First-principles data

Calculations on Cu2HfSe3 (space group P21/m) with mBEEF (remark: doubtful: it includes the strain energy of another functional's geometry) yield an E_form of -0.74 eV/atom.

Calculations on a carbon-for-nitrogen substitution (site 2 of 8) in InAl7N8 (space group Pm) (substituted fraction x = 1/16) with DD-r2SCANH yield a total magnetic moment per cell of 1 μB and a maximum local spin moment of 0.375 μB.

With PBEsol+D3, we obtain for a neutral Te vacancy (next to 2 Zn) in Cd2SnZn2Te5 (space group Cm) (30-atom cell, from the pure elements) (remark: doubtful: it includes the strain energy of another functional's geometry) a ΔEf of 1.49 eV.

With PET-MAD-S 1.6 (machine-learned potential), we obtain for BaRuIrAs2 (space group I-4m2) a lowest optical-branch frequency at the BZ center (negative for an imaginary mode) of 73.23 cm^-1.

Calculations on FeBi2O6 (space group P42/mnm) with PBEsol yield a density of states within about 0.4 eV of the Fermi energy of 0.394 states/eV per atom, a spin polarisation near the Fermi level of -10.80 % and a maximum local spin moment of 1.722 μB.

With PBEsol, we obtain for a neutral missing lanthanum atom (site 2 of 2) in La2HfZrO7 (space group Imma) (relative to the pure elements, supercell of 44 atoms) a ΔEf of 13.57 eV.

Calculations on the SrAl2TiO6 (010) surface (space group C2/c) (thickness t = 11.0 Å) with r2SCAN yield an ionization potential of 6.76 eV.

Calculations on Ta12MoW5 (space group Cm) (dopant pair: middle) with r2SCAN+SOC yield a density of states within about 0.4 eV of the Fermi energy of 0.937 states/eV per atom.

Calculations on Hf3Zr3GaBi2 (space group P-62m) with PET-MAD-S 1.6 (machine-learned potential) yield a lowest optical-branch frequency at the BZ center (negative for an imaginary mode) of 73.07 cm^-1.

Calculations on PtCu (space group I41/amd) with r2SCAN+D3(BJ)-ATM yield a density of states within about 0.4 eV of the Fermi energy of 0.788 states/eV per atom.

With PBEsol, we obtain for CaAgGe2 (space group Pnma) a bulk modulus of 60 GPa.

With r2SCAN, we obtain for the TiNbAl6 (010) surface (space group C2/m) (thickness t = 5.7 Å) a mean nearest-neighbour distance of 2.684 Å, an extent of the slab's atomic coordinates along the surface normal of 3.881 Å and a shortest interatomic distance of 2.655 Å.

Calculations on the (11-20) surface of ZnAlAsS (space group R3m) (7.8 Å film) with r2SCAN yield a γ_surf of 0.65 J/m^2.

With r2SCAN, we obtain for the Ag4Cu3 (110) surface (space group C2/m) (thickness t = 10.9 Å) a mean nearest-neighbour distance of 2.549 Å, an extent of the slab's atomic coordinates along the surface normal of 10.28 Å and a shortest interatomic distance of 2.378 Å.

With optB86b-vdW, we obtain for TiVRu4Ni2 (space group Cmmm) (remark: doubtful: it includes the strain energy of another functional's geometry) a mixing energy relative to VRu2Ni and TiRu2Ni in the P4/mmm structure of -2.657 meV/atom.

With PBEsol, we obtain for a phosphorus-for-tellurium substitution (next to 6 Te) in PbTe3 (space group P4/nmm) (substituted fraction x = 1/24) a substitution energy of 0.82 eV.

Calculations on a neutral Ga vacancy (site 3 of 3) in Sr2PtPd3Ga4 (space group P-4m2) (30-atom cell) with r2SCAN yield a mean outward NN displacement Δr around the defect of -0.043 Å and a displacement d_max of the most displaced host atom of 0.537 Å.

Calculations on CsYbS2 (space group R-3m) with SCAN+rVV10 (remark: 4f levels left out) yield a calculated band gap of 2.44 eV.

Calculations on an iodine-for-selenium substitution in KAcSeTe (space group R3m) (substituted fraction x = 1/7) with HSE06 yield a calculated max. energy gap near EF of 2.439 eV, a total magnetic moment per cell of 1 μB and a maximum local spin moment of 0.044 μB.

Calculations on a neutral missing ruthenium atom (site 4 of 4) in TaRu2RhAl2 (space group P4mm) (relative to the pure elements, supercell of 48 atoms) with PBEsol (remark: doubtful) yield a ΔEf of 1.46 eV.

Calculations on InGaSe2Te2 (space group P1) with PBEsol yield an atomic volume of 28.2 Å³/atom.

With r2SCAN+rVV10, we obtain for a 2D sheet of Tl2ReBr6 (space group C2/m) (1 ML) (remark: not the ground state) an E_form of -0.83 eV/atom.

Calculations on Cd4Sn3GeAs8 (space group C2) with r2SCAN yield a mixing energy relative to CdSnAs2 and CdGeAs2 in the I-42d structure of 4.992 meV/atom.

Calculations on a mercury-for-copper substitution in hexagonal delafossite ScCuO2 (substituted fraction x = 1/8) with PBEsol yield a total magnetic moment per cell of 0.942 μB and a maximum local spin moment of 0.120 μB.

With r2SCAN, we obtain for a sulfur-for-phosphorus substitution in In3NP2 (space group Imm2) (substituted fraction x = 1/10) a substitution energy of -0.48 eV.

Calculations on TiMnFeAl (space group F-43m) with MACE-MPA-0 (machine-learned potential) yield an atomic volume of 12.7 Å³/atom.

With HISS, we obtain for Yb2Ni4As3P (space group Amm2) an atomic volume of 15.3 Å³/atom.

Calculations on a neutral Rh vacancy (next to 7 Pt, 4 Rh and 1 Ta) in TaRh6Pt5 (space group Cmmm) (36-atom cell) with PBEsol yield a density of states within about 0.4 eV of the Fermi energy of 1.153 states/eV per atom.

Calculations on the (100) surface of Nb3WMo6 (space group P21/m) (15.0 Å film) with HSE03 yield a density of states within about 0.2 eV of the Fermi energy of 0.562 states/eV per atom.

Calculations on Co4GaSe8 (space group F-43m) with r2SCAN+rVV10 yield an E_form of -0.40 eV/atom.

With PET-OMAD-S (machine-learned potential), we obtain for Zn substituting for Ga (site 1 of 2) in Ga3AlP4 (space group C2221) (1 in 12) a substitution energy of 0.75 eV.

Calculations on a bismuth-for-arsenic substitution (site 2 of 3) in Ga4AlP2As3 (space group Imm2) (substituted fraction x = 1/15) with LDA (remark: doubtful: it includes the strain energy of another functional's geometry) yield a substitution energy of 1.44 eV.